Al2Ru3CoNb4 (C2, monoclinic); optB88-vdW (remark: doubtful: it includes the strain energy of another functional's geometry); formation energy referenced to the Immm phases of Nb2Co2Al and Nb2Ru2Al 4.577 meV per atom